| compound | functional | remark | result |
|---|---|---|---|
| Pm-3m ScPd3(110) on C2/m TaAs2(20-1) | r2SCAN+rVV10 | - | work per unit area to separate the interface into two free surfaces 2.73 J m-2; closest atomic contact across the interface 2.30 Å; Φ(ScPd3) − Φ(TaAs2) -0.630 eV |
| Fm-3m TiN(100) on R-3m KPrS2(10-14) | r2SCAN+rVV10 with HSE06 band edges | this method failed a lab check: a barrier's change between two metals on one substrate; 4f levels left out | electron injection barrier 0.289 eV; hole injection barrier 2.79 eV |
| junction between In0.5625Ga0.4375As0.5P0.5 and GaAs (substrate: GaAs(001)) | HSE06 + SOC | - | CBO (GaAs − In0.5625Ga0.4375As0.5P0.5) 0.147 eV; VBO (In0.5625Ga0.4375As0.5P0.5 − GaAs) -0.0783 eV; theoretical bandgap of In0.5625Ga0.4375As0.5P0.5 1.24 eV; theoretical bandgap of GaAs 1.30 eV |
| Cmcm ZrSi2(001) on C2/m Gd3BiO3(20-1) | r2SCAN+rVV10 | this method failed a lab check: work of separation | work per unit area to separate the interface into two free surfaces 1.67 J m-2 |